Crystal & Space group & Case & Functional & Remark & Substitution energy [eV] \\
\hline
Al1 As1 In1 Sb1 & R3m, No. 160 & gallium at the indium position (Ga_In), substituted fraction x = 1/7 & DFT-PBE & - & -0.04 \\
Mo1 Nb1 S2 Se2 & P-6m2, No. 187 & antimony at the selenium position (Sb_Se), substituted fraction x = 1/8 & PET-OMat-S (machine-learned potential) & doubtful: it includes the strain energy of another functional's geometry & 1.59 \\
Ge5 Si1 & R3, No. 146 & gallium at the silicon position (Ga_Si) (site 2 of 2), substituted fraction x = 1/4 & DFT-PBE & - & 0.02 \\
Mg1 P1 Pd5 & P4/mmm, No. 123 & copper at the magnesium position (Cu_Mg), substituted fraction x = 1/4 & DFT-PBEsol & - & 2.03 \\
In5 Ir1 La1 & P4/mmm, No. 123 & platinum at the iridium position (Pt_Ir), substituted fraction x = 1/4 & PET-MAD-S 1.6 (machine-learned potential) & - & -0.53 \\
Mo1 O6 W1 & P4cc, No. 103 & phosphorus at the oxygen position (P_O) (next to 1 W), substituted fraction x = 1/24 & DFT-PBE & doubtful: it includes the strain energy of another functional's geometry & 5.36 \\
Cd2TiSnO6 & R3 & Sb substituting for Cd (site 1 of 2), 1 in 8 & DFT (LDA) & doubtful: it includes the strain energy of another functional's geometry & 1.22 \\
Al2 C1 S1 Zr4 & P-3m1, No. 164 & phosphorus at the carbon position (P_C), substituted fraction x = 1/4 & DFT-PBE & doubtful: it includes the strain energy of another functional's geometry & -0.30 \\
N3 Nb2 Ta1 & R32, No. 155 & carbon at the nitrogen position (C_N), -1% biaxial strain in the (0001) plane, 1/12 doping & DFT-r2SCAN & doubtful: it includes the strain energy of another functional's geometry & 1.94 \\
C6 Si5 Sn1 & P3m1, No. 156 & boron at the carbon position (B_C) (site 1 of 6), substituted fraction x = 1/18 & PET-MAD-S 1.6 (machine-learned potential) & - & 1.88 \\
Al1 Ga2 N3 & Immm, No. 71 & zirconium at the gallium position (Zr_Ga), substituted fraction x = 1/10 & MACE-MPA-0 (machine-learned potential) & - & -2.17 \\
In3 Te4 & R-3m, No. 166 & selenium at the tellurium position (Se_Te) (3-fold site), substituted fraction x = 1/16 & r²SCAN+D3(BJ) & - & -0.37 \\
Mo3 Si1 & Fm-3m, No. 225 & indium at the silicon position (In_Si), substituted fraction x = 1/8 & DFT-r2SCAN & - & 2.00 \\
CdZnSe2 & P-4m2 & Al substituting for Zn, 1 in 8 & PET-OMAD-S (machine-learned potential) & - & -0.08 \\
Hg1 La1 & P4/mmm, No. 123 & zinc at the mercury position (Zn_Hg), +3% biaxial strain in the (001) plane, 1/16 doping & DFT-r2SCAN & - & 0.52 \\
Cu3 Sn1 & P6₃/mmc, No. 194 & zinc at the tin position (Zn_Sn), substituted fraction x = 1/6 & DFT-r2SCAN & doubtful & -0.14 \\